DFT results

zinc blende ZnO by r2SCAN+D3(BJ) => heat of formation -1.63 eV per atom; vs expt.: ZnO (P63mc): formation enthalpy = -348.28 kJ/mol (298.15 K)
NbMoN2 (P3m1, No. 156) by PBE (remark: doubtful: it includes the strain energy of another functional's geometry) => heat of formation -0.48 eV per atom
In2GaSb2As (Cm) by TPSS (remark: doubtful: it includes the strain energy of another functional's geometry) => heat of formation -0.13 eV per atom
LaYO2F2 (R3m) by SevenNet-0 (machine-learned potential) => heat of formation -3.85 eV per atom
HgLiNaTe2 (P-4m2, No. 115) by PBE+D3(BJ) => heat of formation -0.49 eV per atom
AlN (aluminium nitride) (P63/mmc, No. 194) by r2SCAN (remark: doubtful: it includes the strain energy of another functional's geometry) => heat of formation -1.06 eV per atom; vs expt.: AlN (hexagonal, P63mc): formation enthalpy = -318 kJ/mol (298.15 K)
GeSi7C8 (P3m1, No. 156) by LDA => heat of formation -0.18 eV per atom
Al2YLuO6 (Pmma, No. 51), Pmma-ordered, unlike-pair fraction 67% by PBE => heat of formation -3.29 eV per atom
InBN2 (P3m1, No. 156) by PBEsol => heat of formation 0.07 eV per atom
Sn2InAu (P-3m1, No. 164) by LDA (remark: doubtful: it includes the strain energy of another functional's geometry) => heat of formation -0.06 eV per atom
Hg2SSe (R-3m, No. 166) by PBEsol => heat of formation -0.08 eV per atom
TlSe-type GaInTe2 (I4/mcm, No. 140) by PET-MAD-S 1.6 (machine-learned potential) (remark: doubtful: it includes the strain energy of another functional's geometry) => heat of formation -0.37 eV per atom